Crystal; System; Theory; Remark; Decades of uptake selectivity, oxidised W over HfO2, at 250 °C
amorphous WO3 with 4.1 OH per nm² (a model of tungsten's native oxide) versus amorphous HfO2 with 6.7 OH per nm²; "initial uptake of MoO2Cl2 after the inhibitor (dimethylamino)trimethylsilane (100 Pa; a full layer wherever it stays), precursor at 10 Pa"; transition-state theory on rev-vdW-DF2//r2SCAN+rVV10 (no better than guessing on published processes); "this method missed its lab check on sticking probabilities; first steps on ideal surfaces, not a film's selectivity; one patch of a glass that a learned potential made; this approach missed its lab check on selectivity; uptake on oxidised W is rough"; -12.4